When a Hf atom (in C9H24HfN3; bonded to 3 N, and to 3 O of the surface) of the adsorbed product of the step Hf(NEtMe)4 → Hf(NEtMe)3* + NEtMe* on clean monoclinic HfO2(-111) slab (surface coverage 0.76 nm⁻²) is calculated with r²SCAN ΔSCF on r²SCAN+rVV10 geometries (remark: its lab check passed, but had no case like this; the product may have lower forms; less sure for a transition metal in a compound), the hafnium 4f7/2 core-electron binding energy shift (ΔCEBE) from the same level in the substrate is -0.39 eV, the initial-state contribution to the substrate-referenced hafnium 4f7/2 binding-energy shift is -0.32 eV and the screening component of the substrate-referenced hafnium 4f7/2 binding-energy shift is -0.07 eV.